Task: estimate the ωB97M-V/SMD//B3LYP-D4 result for Si–Sn bond oxidation by peracetic acid in water (SiH3–SnH3 cluster model of SiGeSn) (+3 explicit H2O, 1 M etchant, 1-step oxidation, alternative to the lowest route found) (remark: this method missed its lab check).
Answer: Gibbs energy barrier at 25 °C (largest rise from the reactants or any minimum reached first) 107.1 kJ/mol

Task: estimate the rev-vdW-DF2 result for the reaction AlH(CH3)2* → AlH(CH3)* + CH3* on Al/Ni-terminated NiAl(110) precovered with 1.2 iPr-amd per nm² (1.64 nm² cell, iPr-amd: N,N'-diisopropylacetamidinate) (remark: this method missed its lab check on clean surfaces' barriers; the clean surface's cell may differ in width).
Answer: energy of the transition state less that on the clean surface, both relative to the gas 0.12 eV

Q: What does PBEsol on HSE06 geometries give for Ir on Ti's site in rutile TiO2 (P42/mnm) (charge +2, spin 3/2, about D2h symmetry, nucleus: Ir with 6 O at 1.89 to 1.94 Å, part of the defect and with the most spin) (remark: transition-metal guests' couplings missed their lab check; the orbital term is left out, and may be large; the isotropic part lacks core polarization)?
A: The axial ¹⁹³Ir hyperfine coupling b (A∥ = a + 2b) is -0.97 MHz.

Task: estimate the r2SCAN+rVV10 result for a bilayer of GaSe-type Ga2SeTe (Te-Ga-Ga-Se from the bottom) on ZrSe2 with its upper layer shifted 7/12 of the cell's long diagonal from AbC CaaC stacking (notation read upward, anions as capital letters, coherently strained to a shared lattice, AbC-AbbA at 1/3) (remark: not checked against measurements; rough, as the gap is nearly or fully closed).
Answer: energy relative to AbC AbbA stacking 18.79 meV per unit cell, interlayer spacing between the facing atomic planes 3.445 Å and electrostatic potential step (vacuum above minus below) -252.1 mV

Task: estimate the r²SCAN result for an interstitial Ti impurity in hydrogenated silicon carbonitride dielectric (amorphous SiCN:H, [H] = 21 at.%) (q = +4, average of the lowest-energy sites of the cells) (remark: the glass is a bond-switching model; the guest binds to a flaw of the glass in some cells).
Answer: Bader charge of Ti 1.92 e and net spin moment 0.0 μB

Task: estimate the LAK on r2SCAN geometries result for a Ga atom (neighbours O at 1.81, 1.82, 1.86 and 1.88 Å; nearest metal Zn at 2.87 Å; 4.73 Å from the defect) at an O vacancy holding one H (charge 0; as H on metal; the missing O was bonded to 1 Ga and 2 Zn; nearest metals Ga at 1.8 Å, Zn at 1.9 Å, Zn at 1.9 Å, Zn at 3.2 Å and Zn at 3.3 Å) in amorphous Ga-Zn oxide (Ga:Zn = 1:5) (remark: a learned potential made the glass; it may ionize in a larger cell; this form is never the stable one in HSE06).
Answer: net s spin on the atom (in its PAW sphere) 0.002 electrons, net p spin on the atom (in its PAW sphere) 0.001 electrons and net d spin on the atom (in its PAW sphere) 0.001 electrons

Task: estimate the HSE result for an O vacancy with added S near the interface of amorphous HfO2 on amorphous SiO2 (0.3 Å into the amorphous HfO2 from interface 1) (remark: one site in one model).
Answer: net spin moment (charge state +4) 0.00 μB, length of the S atom's shortest bond, to O (charge state +4) 1.459 Å and intrinsic atomic orbital (IAO) charge of the S atom (charge state +4) 1.01 e

Q: What does RPBE on r2SCAN+rVV10 geometries give for one scandium atom on an unsupported 1T-phase HfS2 monolayer with one sulfur vacancy on the upper side (remark: the same calculation in r2SCAN+rVV10 missed its lab check; may not be converged)?
A: The energy relative to the free atom (at the transition state for passing through) is -1.40 eV and the energy relative to an adatom on the pristine sheet (at the transition state for passing through) is 2.42 eV.

Task: estimate the r2SCAN+rVV10//rev-vdW-DF2 result for the reaction Co(tmeda)Cl2* → Co(CH3N(CH2)CH2CH2N(CH3)CH3)Cl2* + H* on Si-terminated CoSi2(111) precovered with 16.1 Si per nm² (1.49 nm² cell, tmeda: tetramethylethylenediamine) (remark: the same calculation in rev-vdW-DF2 missed its lab check on clean surfaces' barriers; the clean surface was searched harder than the layer; only an estimate, as no saddle converged; a reactant or product has no intact minimum; it binds differently on the clean surface).
Answer: energy of the transition state less that on the clean surface, both relative to the gas 0.93 eV

Task: estimate the PBE0-D3(BJ)/SMD//B3LYP-D4 result for Si–Ge bond cleavage in Si(GeH3)(OH)2-GeH3 (a cluster model of SiGe) by HF2⁻ in aqueous solution (6 added explicit waters, c(etchant) = 1 mol/L, along the associative path) (remark: this method missed its lab check).
Answer: Gibbs energy of the reactant complex relative to the separated reactants (25 °C) 9.5 kJ/mol, Gibbs energy of the first transition state relative to the separated reactants (Si-F forms, 25 °C) 49.7 kJ/mol, Gibbs energy of the first intermediate relative to the separated reactants (adduct, 25 °C) 30.6 kJ/mol, Gibbs energy of the second transition state relative to the separated reactants (Si-Ge breaks, 25 °C) 39.4 kJ/mol, Gibbs energy of the second intermediate relative to the separated reactants (with the bond broken and a new group on the center, 25 °C) 12.9 kJ/mol and Gibbs energy of the third transition state relative to the separated reactants (H transfer, 25 °C) 20.0 kJ/mol

Q: What does PBEsol on rescaled r2SCAN geometries give for brittle cleavage parallel to the (001) crystallographic plane of silica (SiO2) (#92) (α-cristobalite structure, cut between atomic planes 0.79 Å apart, with O outermost on both sides) (remark: not checked against measurements)?
A: The rigid work of separation (both faces together, unrelaxed) is 5.65 J/m² and the peak traction (in rigid separation, estimated at r2SCAN's peak opening) is 45.2 GPa.

Task: estimate the r2SCAN molecular dynamics result for the recoil ejection of O from the surface of amorphous HfO2 with 6.7 OH per nm² (kick along the outward normal to the O atom, which has 3 O-Hf bonds to the surface and lies 3.17 Å below the highest atom, 1.19 nm² cell at 0 K) (remark: not checked against measurements; a weaker kick sends it skimming sideways, and might free it in the end; a learned potential made the glass; from the kinematics of one elastic head-on hit from behind, so not a sputtering threshold).
Answer: minimum He ion energy to give the threshold recoil 18.7 eV, minimum Ne ion energy to give the threshold recoil 12.2 eV, minimum Ar ion energy to give the threshold recoil 14.7 eV, minimum Kr ion energy to give the threshold recoil 22.3 eV, minimum Xe ion energy to give the threshold recoil 31.0 eV and minimum electron energy to give the threshold recoil 81.0 keV

Task: estimate the r²SCAN result for a Ga atom (bonded to 5 O; 3.83 Å from the defect) at interstitial H (charge -1; as H on metal; nearest metals Ga at 1.6 Å, Ga at 2.8 Å, Ga at 2.9 Å, Ga at 3.0 Å and Ga at 3.2 Å) in Ga2O3 in the amorphous state (remark: such values missed their lab check; a learned potential made the glass; usually not the lowest form at this charge).
Answer: quadrupole coupling C_Q of ⁷¹Ga 21.3 MHz and field-gradient asymmetry η 0.56

Task: estimate the harmonic transition-state theory on r2SCAN+rVV10//rev-vdW-DF2 result for the elementary step HCOOH* → HCOO* + H* on the Ru(0001) surface precovered by 1.9 chd nm⁻² (1.59 nm² cell, chd: 1,3-cyclohexadiene) (remark: the same calculation in rev-vdW-DF2 missed its lab check on clean surfaces' barriers; any barrier to entering the layer is left out).
Answer: log10 of the reaction probability per collision from the gas (300 °C, if the layer doesn't block it) 0.0

Q: What does HSE06 on r2SCAN geometries give for an In atom (with a share of the trapped electrons; neighbours O at 2.06, 2.13, 2.23 and 2.27 Å; nearest metal In at 2.71 Å; 2.03 Å from the defect) at an O vacancy with one H 3.7 Å away (charge -1; as H on metal; the missing O was bonded to 2 In and 1 Ga; the metals nearest to the vacant site are In at 2.0 Å, In at 2.0 Å, In at 3.4 Å, In at 3.4 Å and In at 3.5 Å) in amorphous In-Ga oxide (In:Ga = 3:1) (remark: such values missed their lab check, which had only other elements; a learned potential made the glass; metals trap two of the electrons, and in HSE06 such forms are almost never as stable as charge +1)?
A: The quadrupole coupling C_Q of ¹¹⁵In is 342 MHz and the field-gradient asymmetry η is 0.83.

Q: What does TASK on r2SCAN geometries give for MgZnO2 (Pmc2₁) with H replacing 1.56% of the O atoms, a dopant density of 6.6×10²⁰ cm⁻³ (ordered alloy, periodic array of neutral dopants, site beside 2 Mg and 2 Zn, at the undoped r2SCAN lattice, site symmetry m, no spin-orbit coupling) (remark: not checked against measurements; another form is close in energy, and other methods may prefer it)?
A: The Fermi level above the conduction band edge (undoped host with as many electrons in rigid bands) is 0.687 eV and the density of states at the Fermi level (undoped host with as many electrons in rigid bands) is 1.6e+21 per eV per cm³.

Task: estimate the HSE result for a Zn–N defect pair (ZnIn–NO) in bixbyite indium oxide (charge +1, spin 1/2, on the In site with 6 O at a mean 2.19 Å, about C1 symmetry, nucleus: In with 5 O at 2.09 to 2.19 Å, 3.44 Å from the atom with the most spin).
Answer: quadrupole coupling eQVzz/h of ¹¹⁵In 299 MHz, field-gradient asymmetry η 0.27, net spin on the atom (in its Voronoi cell) 0.001 electrons and net d spin on the atom (in its PAW sphere) 0.001 electrons

Q: What does RPBE//r2SCAN+rVV10 give for the reaction GaCl3(g) → GaCl2* + Cl* (dissociative adsorption; GaCl2 goes to the In adatom and Cl to the N rest atom) at an adatom and the nearest rest atom (bare In and bare N) on clean InN(000-1)-(2×2) with In adatoms (cell cross-section 1.30 nm² parallel to the surface) (remark: r2SCAN+rVV10 missed its lab check on barriers; a higher saddle may lie on the way; a spin crossing wasn't calculated)?
A: The activation barrier (from the adsorbed state) is 3.24 eV, the transition-state energy (relative to the separated reactants) is 0.53 eV and the reverse barrier is 0.64 eV.

Task: estimate the HSE06 on r2SCAN geometries result for a Zn atom (bonded to 3 O; to 4 O without the defect; 2.22 Å from the defect) at an O vacancy holding one H (charge +1; as H on metal; the missing O was bonded to 1 Ga and 2 Zn; nearest metals Ga at 1.7 Å, Zn at 2.0 Å, Zn at 2.2 Å, Zn at 2.9 Å and Zn at 3.8 Å) in amorphous Ga-Zn oxide (Ga:Zn = 1:1) (remark: such values missed their lab check; a learned potential made the glass).
Answer: quadrupole coupling C_Q of ⁶⁷Zn 47.1 MHz

Task: estimate the ωB97X-D3(BJ) result for the gas-phase ligand exchange Hf(CH3O)4 + SiH2Cl2 → Hf(CH3O)3Cl + SiH2ClOCH3.
Answer: Hf-Cl distance (new bond in the first product) 2.38 Å, Hf-Cl Mayer bond order (new bond in the first product) 0.97, Hirshfeld charge on the Hf in the first product 0.82 e, Si-O distance (new bond in the second product) 1.63 Å, Si-O Mayer bond order (new bond in the second product) 1.20 and Hirshfeld charge on the Si in the second product 0.41 e

Task: estimate the r²SCAN result for an O atom (bonded to 3 In and 1 Zn; 3.72 Å from the defect) at interstitial H (charge -1; as a hydroxyl; nearest metals Zn at 2.4 Å, Zn at 2.5 Å, In at 2.7 Å, In at 3.0 Å and Zn at 3.1 Å) in amorphous mixed oxide of indium, gallium and zinc in the atomic proportions 5:1:3 (remark: such values missed their lab check; a learned potential made the glass; it may ionize in a larger cell; metals trap two of the electrons, and in HSE06 such forms are almost never as stable as charge +1).
Answer: quadrupole coupling C_Q of ¹⁷O 1.64 MHz and field-gradient asymmetry η 0.31

Q: What does LAK on r2SCAN geometries give for a Ga atom (bonded to 4 O; 3.65 Å from the defect) at an O vacancy (charge 0; the missing O was bonded to 3 In; nearest metals In at 1.7 Å, In at 2.0 Å, In at 2.2 Å, In at 3.2 Å and In at 3.3 Å) in amorphous In-Ga-O with In:Ga = 2:1 (remark: such values missed their lab check; a learned potential made the glass)?
A: The quadrupole coupling C_Q of ⁷¹Ga is 10.3 MHz.

Q: What does LAK on r2SCAN geometries give for an O atom (bonded to 2 In and 2 Zn at 1.99 to 2.21 Å) in amorphous In-Zn oxide (In:Zn = 1:3) (defect-free, quenched sample 6) (remark: such values missed their lab check; a learned potential made the glass)?
A: The quadrupole coupling C_Q of ¹⁷O is 3.23 MHz.

Task: estimate the RPBE result for V solute atom in the [001]-tilt Σ5 (310) symmetric grain boundary of bcc Mo (area per solute atom of 0.78 nm²) (remark: the same calculation in r2SCAN missed its lab check).
Answer: segregation energy from a substitutional site in bulk Mo (negative if bound) (most stable site) 0.05 eV

Task: estimate the ωB97M(2) with measured sublimation enthalpies and rev-vdW-DF2's formation energy of the solid result for the reaction 1/2 [ScBr3]2(g) + 4 SiH4(g) → ScSi(s) + 3 SiH3Br(g) + 7/2 H2(g) (remark: the same calculation in ωB97M-V missed its lab check).
Answer: reaction enthalpy at 298 K 1.16 eV

Task: estimate the HSE06-D3(BJ)//r2SCAN+rVV10 result for the reaction Y(NMe2)2* + F* + HNMe2(g) → Y(NMe2)3* + HF(g) at a top Y atom (originally bonded to 3 O and 3 F) on fluorinated bixbyite Y2O3(111) with 3.1 F/nm² (simulation cell with a 1.94 nm² cross-section parallel to the surface) (remark: not checked against measurements; a state may be metastable).
Answer: reaction energy of the ligand's uptake 2.26 eV

Task: estimate the r2SCAN-D4//ωB97X-D3(BJ) result for the gas-phase dissociative electron attachment e⁻ + In(NH2)(NHtBu)2 → In(NHtBu)2 + NH2⁻ (remark: not checked against measurements).
Answer: thermochemical threshold energy at 0 K 2.18 eV

Task: estimate the DD-PBE0 result for oxygen vacancy in amorphous In–Sc–O (In:Sc = 5:1) (site-averaged) (remark: a learned potential made the glass; leaves out levels buried in the valence band, so may be too shallow).
Answer: filled Kohn-Sham defect level relative to the conduction band minimum (charge 0) -1.78 eV

Q: What does RPBE give for diffusion of the interstitial F along the Σ3 (112)[1-10] symmetric tilt grain boundary in CsCl-type RuAl (remark: not checked against measurements)?
A: The migration barrier (along [1-10]) is 0.84 eV, the migration barrier (along [11-1]) is 1.24 eV, the migration barrier in the easiest direction minus the bulk's is 0.74 eV and the migration barrier in the easiest direction minus the bulk's, plus the segregation energy is -0.53 eV.

Task: estimate the r2SCAN molecular dynamics result for one impact of a neutral 25 eV Kr atom on MoS2 monolayer (normal incidence, impact parameters 1.44 and 1.89 Å to two top-layer S atoms, slab at 0 K, depth measured from the topmost host atom, positive inward) (remark: one trajectory, not a mean).
Answer: depth of the projectile (at 1.3 fs) -3.55 Å, depth of the projectile (at 9.8 fs) -2.90 Å, depth of the projectile (at 18.5 fs) -2.25 Å, depth of the projectile (at 27.4 fs) -1.61 Å, depth of the projectile (at 37.6 fs) -0.97 Å and depth of the projectile (at 54.3 fs) -0.28 Å

Q: What does r2SCAN on HSE06 geometries give for a Zn–La defect pair (ZnAl–LaAl) in sapphire (alumina) (charge 0, spin 1/2, about C1 symmetry, nucleus: Al with 6 O at 1.80 to 1.98 Å, 1.97 Å from the atom with the most spin) (remark: the sign means little, as η is near 1)?
A: The quadrupole coupling eQVzz/h of ²⁷Al is 4.01 MHz.

Q: What does rev-vdW-DF2//r2SCAN+rVV10 give for the ligand transfer Cl* + CH3COOH → CH3COO* + HCl, which hands CH3COO to a top Cu atom (originally bonded to 3 Cl) on CuCl(110) facet (simulation cell with a 1.60 nm² cross-section parallel to the surface) (remark: r2SCAN+rVV10 missed its lab check on barriers; no saddle was found; the ligand ends on another atom; the product has a lower form; the whole slab distorted, so it may not be the real surface)?
A: The activation barrier (from the adsorbed state) is 1.43 eV.